With r2SCAN+rVV10, we obtain for the reaction CBr4(g) → CBr3* + Br* (dissociative adsorption; CBr3 goes to the As atom and Br to the Ga atom) at a threefold atom at the trench's edge and the dimer atom that it bears (bare Ga and bare As) on clean (001) surface of GaAs in the β2(2×4) structure (2.55 nm² cell) a formed C-As bond length in the final state (FS) of 2.00 angstrom and a formed Br-Ga bond length in the final state (FS) of 2.33 angstrom.

With r2SCAN+rVV10, we obtain for monoclinic (P21/c) Hf0.5Zr0.5O2 with Ca on 6.25% of the cation sites and compensating vacancies on 3.12% of the O sites (clamped to the polar phase's (001) plane at +2% biaxial strain, in its own lowest orientation, one quasi-random Hf15Zr15Ca2O62 cell) an effective CN of Ca of 5.8, an average bond distance of Ca to its bonded neighbors of 2.272 angstrom, an effective CN of Hf of 6.5, an average bond distance of Hf to its bonded neighbors of 2.120 angstrom, an effective CN of Zr of 6.5 and an average bond distance of Zr to its bonded neighbors of 2.132 angstrom.

Calculations on gaseous InCl2(OH) (name: dichloro(hydroxo)indium) with binary-encounter-Bethe (BEB) theory on Hartree-Fock orbitals with an ωB97M-V threshold (remark: not checked against measurements) yield an electron-impact total ionization cross section (TICS) at 12 eV of 0.0581 Å², an electron-impact total ionization cross section (TICS) at 15 eV of 1.19 Å², an electron-impact total ionization cross section (TICS) at 20 eV of 3.77 Å², an electron-impact total ionization cross section (TICS) at 30 eV of 7.18 Å², an electron-impact total ionization cross section (TICS) at 50 eV of 10.3 Å² and an electron-impact total ionization cross section (TICS) at 70 eV of 11.1 Å².

With harmonic transition-state theory on optB88-vdW//rev-vdW-DF2, we obtain for the reaction Ni(Me-amd)* → Ni* + Me-amd* on Al/Ni-terminated NiAl(110) precovered with 4.3 CN per nm² (0.94 nm² cell, Me-amd: N,N'-dimethylacetamidinate) (remark: the same calculation in rev-vdW-DF2 missed its lab check on clean surfaces' barriers; the surface itself rearranges; the saddle has no imaginary mode on a rigid slab; the layer rearranges into a higher form than its reference, and a lower one may exist; the search may have missed a lower arrangement of the layer) a log10 of the forward rate constant in s⁻¹ at 200 °C of 9.9, a log10 of the forward rate constant in s⁻¹ at 300 °C of 10.3 and a log10 of the forward rate constant in s⁻¹ at 400 °C of 10.5.

With r2SCAN+rVV10, we obtain for MoO2Cl2 adsorbed on a full inhibitor layer of butylphosphonic acid (bound by BuPO3H2 + OH* → PC4H10O3* + H2O; 4.5 per nm²), less one molecule per cell, on hydroxylated ZrO2(-111) in the monoclinic phase, with 4.5 bridging OH/nm² (1.33 nm² cell) (remark: not checked against measurements; includes a rearrangement of the surface; the reference layer relaxed to a lower form) a molecular E_ads, negative for exothermic adsorption of -1.02 eV.

With ωB97X-D3(BJ), we obtain for the transition state of the gas-phase ligand exchange MoH2Cp2 + AlH3 → MoH3Cp + AlH2Cp (singlet path, step 1 of 2) an Al-C internuclear distance for the bond formed in going from reactants to products of 2.21 angstrom and an aluminum-carbon bond order from Mayer analysis for the bond that the reaction forms of 0.50.

With r²SCAN, we obtain for a Zn atom (bonded to 5 O; 3.22 Å from the defect) at interstitial H (charge -1; as H on metal; nearest metals In at 1.9 Å, In at 1.9 Å, Ga at 2.8 Å, Ga at 2.9 Å and In at 3.2 Å) in amorphous phase of In-Ga-Zn-O with 4:2:3 cation stoichiometry (remark: such values missed their lab check; a learned potential made the glass; usually not the lowest form at this charge) a C_Q(⁶⁷Zn) of 14.6 MHz and an EFG asymmetry parameter η of 0.28.

Calculations on La/F co-substituted polar orthorhombic ZrO2, La at 6.25% of the cation sublattice and F at 3.12% of the anion sublattice (stress-free, one quasi-random Zr30La2O62F2 cell) with r2SCAN+rVV10 yield a volume per cation site of 34.75 Å3 and a mean anion polar displacement (fluorite reference) of 0.274 angstrom.

Calculations on an O atom (bonded to 3 In and 1 Zn at 2.07 to 2.34 Å) in amorphous phase of In-Ga-Zn-O with 10:1:1 cation stoichiometry (defect-free, quenched sample 3) with r2SCAN with semicore states (remark: such values missed their lab check; a learned potential made the glass; the sign means little, as η is near 1) yield an electric quadrupole coupling constant C_Q of the O-17 nucleus of -1.49 MHz.

With transition-state theory on PBE0-D3(BJ), we obtain for the gas-phase reaction Rh(acac)(chd) + H2 → RhH(chd) + Hacac (acac: acetylacetonato, chd: 1,3-cyclohexadiene) (remark: not checked against measurements; the saddle lies below the separated products; oxidative addition wasn't searched) a log10 of the pseudo-first-order rate coefficient (s⁻¹) at 200 °C under 100 Pa of the co-reactant of -6.6, a log10 of the pseudo-first-order rate coefficient (s⁻¹) at 300 °C under 100 Pa of the co-reactant of -3.9 and a log10 of the pseudo-first-order rate coefficient (s⁻¹) at 400 °C under 100 Pa of the co-reactant of -2.7.

Calculations on the (Si_Hf–C_O) defect complex in baddeleyite-type HfO2 (charge +2, at a 3-fold site of O, C1 symmetry, local vibrational mode: the 2nd highest of 2) with PBEsol at r2SCAN's lattice (remark: its lab check passed, but had no case like this; may lie within the host's longitudinal optical band) yield a ν_harm of 866 cm^-1.

With r2SCAN ΔSCF on r2SCAN+rVV10 geometries, we obtain for a Cl atom (bonded to Zr, and to Si of the surface; one of 2 alike) of intact adsorbed ZrCl4 on clean Si(100)-p(2×2) surface with asymmetric dimers (coverage 0.85 per nm²) (remark: not checked against measurements; partly dissociated, with a bond stretched by over 18%; at best metastable, as a reacted form is lower) a Cl 2p3/2 BE shift (reference: Cl attached to Zr in ZrCl4 vapor) of -1.22 eV, a ΔBE_initial(Cl 2p3/2) vs. Cl bonded to Zr in ZrCl4(g) of 0.79 eV and a final-state contribution to the Cl 2p3/2 core-level shift relative to Cl bonded to Zr in gas-phase ZrCl4 of -2.01 eV.